First-principles data

the gas-phase dissociative electron attachment e⁻ + CrO2Cl(NH2) → CrO2(NH2)⁻ + Cl was studied in CCSD(T)//ωB97X-D3(BJ) (remark: not checked against measurements; some of this molecule's thresholds have a large triples correction), where its 0 K thermochemical threshold energy equals 1.38 eV. the gas-phase electron–AlCl(NiPr2) collision process yielding the Al(NiPr2)⁺ fragment ion, a neutral Cl atom and 2 free electrons was studied in PBE0-D3(BJ)//ωB97X-D3(BJ) (remark: not checked against measurements), where its 0 K thermochemical threshold energy equals 10.66 eV. the gas-phase ion-pair formation e⁻ + IrOBr3 → IrBr3⁺ + O⁻ + e⁻ was studied in CCSD(T)//ωB97X-D3(BJ) (remark: not checked against measurements; some of this molecule's thresholds have a large triples correction; a ground state's spin is unsure), where its 0 K thermochemical threshold energy equals 11.86 eV. Within PBE0-D3(BJ)//ωB97X-D3(BJ), gas-phase negative ion formation via e⁻ + CH3F → CH3 + F⁻ (remark: not checked against measurements) is found to have a 0 K thermochemical threshold energy of 1.39 eV.